Simulation summary

crystal, symmetry, case, method, remark, result
LaSc3N4, Cmmm, P-1 order, HSE06+D3(BJ), -, energy relative to the ordered Cmmm structure 0.000 meV/atom
K₅CuSb₂, No. 166, "(0001) biaxial strain, ε = -2.4%", PBEsol, doubtful, hole effective mass (harmonic mean over directions) 1.073 m₀
Cd2AgSn2, I41/amd, -, revTPSS, doubtful: it includes the strain energy of another functional's geometry, E_form 0.1 eV per atom
gamma′-NbCo₃, -, "(001) biaxial strain, ε = -2%", PBE, -, density of electronic states g(E) within roughly 0.2 eV on either side of the Fermi level 1.031 states/eV per atom; mean Fermi speed 2.547 10⁵ m/s; strain energy per atom 12.26 meV/atom; half-trace of the in-plane stress tensor (compression negative) -8.121 GPa
CoPtNi, No. 156, -, r2SCAN, -, density of electronic states g(E) within roughly 0.2 eV on either side of the Fermi level 0.964 states/eV per atom; mean Fermi speed 3.835 10⁵ m/s; spin polarisation of the electronic states near the Fermi level -68.37 %; largest local magnetic moment (spin contribution) 2.001 Bohr magnetons
La₂AlAs₃, No. 187, -, revPBE, -, density of electronic states g(E) within roughly 0.2 eV on either side of the Fermi level 0.477 states/eV per atom
Ca2ZnN2, I4/mmm, +2.4% biaxial strain in the (001) plane, LDA (VWN), -, me* 1.30 m₀
InGa₂AlO₆, No. 146, "(0001) biaxial strain, ε = -4.5%", PBEsol, -, volume per atom 10 Å^3/atom